DFT results

compound; method; remark; reactant Pd-C distance to the leaving group [Å]; Σ(Wiberg-Mayer bond orders) to the leaving ligand; Bader fragment charge of the leaving ligand before dissociation [e]; non-ZPE-corrected dissociation energy to fragments in their unrelaxed geometries [kJ/mol]
gas-phase reaction PdCp2 → PdCp + Cp; PBE0-D3(BJ); a ground state's spin is unsure; 2.363; 0.91; -0.25; 289